Simulation summary

monoclinic HfO₂, Cd substitutional on Hf by r2SCAN with HSE06 band edges + a polaron self-interaction correction (remark: a charge may not be stable; such peaks were too low in GaN) -> emission peak energy for radiative electron capture in charge state -1 3.40 eV
alpha-Al₂O₃ [R3̄c, rhombohedral], C substitutional on Al, neutral, off-center C, 1 unpaired electron, defect concentration 1×10²⁰ cm⁻³ by r2SCAN + T-matrix and Boltzmann transport (remark: this method missed its lab check; leaves out scattering by the defect's spin or reorientation) -> average phonon-defect scattering rate at 2 THz due to force-constant changes only 0.46 ns⁻¹, average phonon-defect scattering rate at 3 THz due to force-constant changes only 2.4 ns⁻¹, average phonon-defect scattering rate at 4 THz due to force-constant changes only 9.0 ns⁻¹, average phonon-defect scattering rate at 6 THz due to force-constant changes only 90 ns⁻¹, average phonon-defect scattering rate at 8 THz due to force-constant changes only 140 ns⁻¹, average phonon-defect scattering rate at 12 THz due to force-constant changes only 170 ns⁻¹
bcc tungsten (110) junction containing 7 hydrogen atoms per square nanometre at the interface, listed in order from bottom to top, close-packed rows aligned in plane by PBEsol+SOC + Landauer transport (remark: the same calculation in r2SCAN missed its lab check on sharp joins of pure metals; an idealized interface) -> specific resistance 0.550 fΩ m², mean electron reflection probability 29.1 %, ballistic Landauer conductance per unit area 0.5292 ×10¹⁵ S/m²
AlHCl₂* → AlHCl* + Cl* on Ru(0001) by RPBE//rev-vdW-DF2 (remark: this method puts whole depositions too far uphill) -> Δ_rE for separately adsorbed species -0.24 eV
4H-SiC, As in an interstitial position, under the most favourable growth conditions for the dopant, Δμ_As = 0 eV relative to the elemental phase by r2SCAN with HSE06 band edges (remark: a lower state may be missing; the guest may have taken a host atom's site; not checked against measurements) -> formation energy (charge +2, Fermi level at VBM) 6.75 eV, formation energy (charge +1, Fermi level at VBM) 8.25 eV, formation energy (charge 0, Fermi level at VBM) 10.16 eV, formation energy (charge -1, Fermi level at VBM) 13.00 eV
gas-phase dissociative electron attachment e⁻ + SiF2(OiPr) → SiF2⁻ + OiPr by B2GP-PLYP-D3(BJ)//ωB97X-D3(BJ) (remark: not checked against measurements) -> thermochemical threshold at 0 K 2.74 eV
gas-phase reaction As(OtBu)3 → As(OtBu)2 + OtBu by a collision-limit estimate on ωB97M-V//PBE0-D3(BJ) (remark: not checked against measurements) -> upper limit of log10 k∞ (k∞ in s⁻¹) at 200 °C -14.9, upper limit of log10 k∞ (k∞ in s⁻¹) at 300 °C -8.7, upper limit of log10 k∞ (k∞ in s⁻¹) at 400 °C -4.3
TiN(100) (bare) vs. a-Si₃N₄ (NH₂: 4.3 nm⁻², NH: 4.3 nm⁻²), initial uptake of tricarbonyl(1,3-cyclohexadiene)ruthenium after the inhibitor bis(dimethylamino)dimethylsilane (100 Pa; a layer with a one-molecule gap in each cell wherever it stays), p_precursor = 10 Pa by transition-state theory on rev-vdW-DF2//r2SCAN+rVV10 (no better than guessing on published processes) (remark: this method missed its lab check on sticking probabilities; first steps on ideal surfaces, not a film's selectivity; one patch of a glass that a learned potential made; the limits are for a further step that takes 1 s or no time; the slab has a lower form; this approach missed its lab check on selectivity; uptake on TiN(100) is rough) -> lower limit of log10(uptake rate on TiN(100) / uptake rate on Si₃N₄) at 150 °C 9.7, lower limit of log10(uptake rate on TiN(100) / uptake rate on Si₃N₄) at 250 °C 7.6, lower limit of log10(uptake rate on TiN(100) / uptake rate on Si₃N₄) at 350 °C 6.2, upper bound on log10(r_TiN(100)/r_Si₃N₄) at 150 °C 14.7, upper bound on log10(r_TiN(100)/r_Si₃N₄) at 250 °C 11.5, upper bound on log10(r_TiN(100)/r_Si₃N₄) at 350 °C 9.3
gas-phase abstraction Mo(PhEt)2 + H → Mo(cyclo[C(CHCH3)CHCHCHCHCH])(PhEt) + H2, PhEt: ethylbenzene by ωB97X-D3(BJ) -> q_Hirshfeld(Mo) in product 1 0.27 e, r(H-H) for the newly formed bond in product 2 0.76 angstrom, Mayer bond order of the new H-H bond in the second product 1.00
(0001) surface of β-Si₃N₄ with NH₂ and NH coverages of 6.0 and 6.0 nm⁻², C atom (in C4H12HfN2; bonded to 3 H and N; one of 4 alike) of the adsorbed product of the step N-H* + N-Hf(NMe2)3* → (N)2Hf(NMe2)2* + HNMe2 (earlier: Hf(NMe2)4 binds at N-H and loses NMe2 as HNMe2), adsorbate coverage of 0.67 per nm² by HSE06 ΔSCF on r2SCAN+rVV10 geometries (remark: not checked against measurements; the product may have lower forms) -> C 1s XPS peak shift in binding energy, with C bonded to 3 H and one N in vapor-phase Hf(NMe2)4 set to zero -1.24 eV
GaInZnO₄ [R3m, rhombohedral], Sb substitutional on Zn by r2SCAN with HSE06 band edges (remark: a charge may not be stable; the host's gap may be too narrow) -> (+2/+1) thermodynamic transition level above the valence band edge 2.21 eV, (+2/+1) thermodynamic transition level below the conduction band edge 0.82 eV
isolated system of one neutral titanium atom and one neutral iodine atom, lowest-energy state found, separate α and β spatial orbitals by scalar-relativistic r2SCAN -> ⟨S²⟩(R = 0.25 Å) 1.00, ⟨S²⟩(R = 0.3 Å) 1.76, ⟨S²⟩(R = 0.35 Å) 0.97, ⟨S²⟩(R = 0.4 Å) 0.75, ⟨S²⟩(R = 0.45 Å) 0.76, ⟨S²⟩(R = 0.5 Å) 0.76
reaction Ir(CH2CHCH2)3(g) + Al(C2H5)3(g) → IrAl(s) + 15/2 C2H4(g) by rev-vdW-DF2 (remark: this method missed its lab check, putting depositions too far uphill) -> ZPE-uncorrected reaction energy (electronic energies only) 0.64 eV, reaction free energy at 200 °C with each gas at 1 bar -3.64 eV, reaction free energy at 300 °C with each gas at 1 bar -4.46 eV, reaction free energy at 400 °C with each gas at 1 bar -5.26 eV
isolated system of one neutral bromine atom and one neutral bismuth atom, classical trajectories on the repulsive branch of the lowest potential curve found, at the stated c.m. energy by scalar-relativistic MP2 (remark: not checked against measurements) -> momentum-transfer cross section at 100 eV 5.52 Å², momentum-transfer cross section at 300 eV 3.50 Å², momentum-transfer cross section at 1000 eV 1.98 Å², momentum-transfer cross section at 3000 eV 1.08 Å²
Al₃Ti [I4/mmm, tetragonal], slip on (112) with slip vector [11̄0], d = 2.29 Å between the atomic planes on either side of the cut by RPBE on r2SCAN geometries (remark: not checked against measurements) -> unstable stacking-fault energy, also relaxed sideways 666 mJ/m²
B-substituted AlN in the rocksalt structure (B cation-site fraction 2.08%), fully relaxed Al₄₇BN₄₈ supercell, one special quasi-random structure by r2SCAN+rVV10 (remark: this method missed its lab check) -> ΔE vs. wurtzite (B4) 325.7 meV per formula unit
HF adsorbed on hydroxylated hexagonal La2O3(0001), with 10.0 OH per nm², coverage 0.83 per nm², intact by r2SCAN+rVV10 (remark: not checked against measurements; one of several forms of this termination; the surface is metastable, as it has a lower form; at best metastable, as a reacted form is lower in r2SCAN+rVV10) -> adsorption energy (negative if bound) -1.08 eV
the aqueous oxidation of the Si-H bond of Si(SiH3)(CH3)(OH)-H (a cluster model of silicon with carbon) by H2O2, 3 further explicit waters, etchant at 1 mol/L, multistep oxidation by ωB97M-V/C-PCM//B3LYP-D4 (remark: this method missed its lab check) -> Gibbs energy of activation at 25 °C taken as the largest increase from the reactants or any preceding minimum 121.0 kJ mol⁻¹, log10 of the Eyring rate constant per bond (s⁻¹) at 25 °C and 1 M etchant -8.4
BN adsorbed on Rh(111) by RPBE//rev-vdW-DF2 (remark: the same calculation in rev-vdW-DF2 missed its lab check) -> formation energy referenced to gas-phase BH₃, NH₃ and H₂ -0.01 eV
the aqueous equilibrium [TiO(H2O)5]²⁺ + H4SiO4 ⇌ [Ti(H3SiO4)(OH)(H2O)4]²⁺ + H2O, ligand, in any protonation state: silicate by ωB97M-V/C-PCM//B3LYP-D4 with no outer waters (remark: not checked against measurements, and ωB97M-V/SMD's mean absolute error on binding constants is 8.1 log units) -> log_10 K (25 °C) 1.4
polar Pca2₁ phase of ZrO₂ with 6.25 cat.% La and 6.25 cat.% Nb, ε_biax = +2%, (001) film, one Zr₂₈La₂Nb₂O₆₄ SQS, monodomain, axes: 1 long, 3 along P (P = 0 in fluorite) by r2SCAN (remark: not checked against measurements) -> elastic stiffness constant C11 89 GPa, elastic stiffness constant C22 306 GPa, elastic stiffness constant C33 316 GPa, elastic stiffness constant C23 89 GPa, elastic stiffness constant C13 16 GPa, elastic stiffness constant C12 4 GPa
amorphous SiO₂ with 4.1 OH/nm², reaction O-[C3H9Si]* + HfCpCl3 → O-Hf(C5H5)Cl2* + [C3H9Si]Cl (HfCpCl3 = trichloro(cyclopentadienyl)hafnium) at a full inhibitor layer of (dimethylamino)trimethylsilane (bound by SiMe3(NMe2) + H* → SiC3H9* + C2H7N; 2.8 per nm²), less one molecule per cell,, supercell area of 1.45 nm² by r2SCAN+rVV10 (remark: one patch of a glass that a learned potential made; the slab has a lower form) -> Bader charge on the reacting O atom in the transition state -1.56 e, Bader charge on the reacting Si atom in the transition state 2.85 e, Bader charge on the reacting Hf atom in the transition state 2.42 e, Bader charge on the reacting Cl atom in the transition state -0.68 e
In DB (neighbors: 2 P, 1 O) near the HfO₂/InP(001) interface (In-terminated InP), 0.9 Å into the InP from interface 2, the lower cation-terminated (001) face of InP against HfO2, total charge +1, reaction: In-H + H on an anion → bare In + H2 by HISS + transition-state theory with a kT/h prefactor (remark: one path at one site in one model; not checked against measurements) -> log10(k_reverse [s⁻¹]) at 125 °C, incl. ZPE 3.1, log10(k_reverse [s⁻¹]) at 400 °C, incl. ZPE 7.3
ilmenite-type BiAgO₃, r2SCAN lattice parameters and atomic positions by HSE06 (remark: its Fermi surface is small, so slight doping could change this greatly; this method found a gap on its coarse mesh, which may be false) -> areal ballistic conductance for transport normal to the (0001) plane 0.00435 ×10¹⁵ S/m², areal ballistic conductance for transport normal to the (101̄0) plane 0.00432 ×10¹⁵ S/m², areal ballistic conductance for transport normal to the (112̄0) plane 0.00431 ×10¹⁵ S/m², areal ballistic conductance for transport normal to the (101̄1) plane 0.00437 ×10¹⁵ S/m²